Computed values

Formula & Space group & System & Method & Wavenumber of the lowest-lying optical phonon at the Brillouin zone centre (negative if imaginary) [cm⁻¹] \\
\hline
Cd$_3$O$_4$Zn & P$\bar{4}$3m, cubic & +0.5% (110) biaxial strain & GGA-PBEsol & 72.95 \\